baddeleyite-type HfO2, defect pair of substitutional S on the O site and substitutional W on the Hf site | HSE06 hybrid DFT (remark: a level of S_O–W_Hf may be missing) | total magnetic moment in charge state +4: 0 Bohr magnetons | total magnetic moment in charge state +2: 0 Bohr magnetons | total magnetic moment in charge state +1: 1 Bohr magnetons | total magnetic moment in charge state 0: 2 Bohr magnetons | total magnetic moment in charge state -1: 3 Bohr magnetons
α-quartz O2Si (P3221), defect pair of substitutional Ga on the Si site and substitutional Hf on the Si site | HSE06 hybrid DFT (remark: Ga_Si–Hf_Si(0) has rearranged away from the named sites) | total magnetic moment in charge state 0: 1 Bohr magnetons
alpha-Al2O3 (R-3c), defect pair of substitutional C on the Al site and the O self-interstitial | HSE06 hybrid DFT | total magnetic moment in charge state +2: 1 Bohr magnetons | total magnetic moment in charge state +1: 0 Bohr magnetons | total magnetic moment in charge state -1: 0 Bohr magnetons | total magnetic moment in charge state -3: 0 Bohr magnetons
4H-CSi (P63mc), defect pair of a Si-on-C antisite defect and the F interstitial | HSE06 hybrid DFT | total magnetic moment in charge state +3: 0 Bohr magnetons | total magnetic moment in charge state +1: 0 Bohr magnetons | total magnetic moment in charge state -1: 0 Bohr magnetons
Si, defect pair of substitutional Au and the H interstitial | HSE06 hybrid DFT | total magnetic moment in charge state +1: 1 Bohr magnetons | total magnetic moment in charge state -1: 1 Bohr magnetons | total magnetic moment in charge state -2: 0 Bohr magnetons